{"compound": "GeClBr", "space_group": "Pmn21", "method": "HLE16", "theoretical largest Eg near the Fermi energy [eV]": 2.981, "theoretical energy gap between occupied and unoccupied states [eV]": 2.981}
{"compound": "gamma2-Mn5Al8", "system": "manganese-site palladium (next to 6 Al and 6 Mn), 1-in-10 replacement", "method": "r2SCAN+rVV10", "energy of substitution [eV]": -0.9}
{"compound": "Cu2HgSnS2Te2", "space_group": "C2", "system": "neutral Hg vacancy, 32-atom cell, from the pure elements", "method": "HSE06 hybrid DFT", "remark": "doubtful: it includes the strain energy of another functional's geometry", "E_f [eV]": 1.9}
{"compound": "orthorhombic TlFeBr3(001) surface", "space_group": "#62", "system": "film 22.6 angstroms in thickness", "method": "r2SCAN+rVV10", "EA [eV]": 3.9}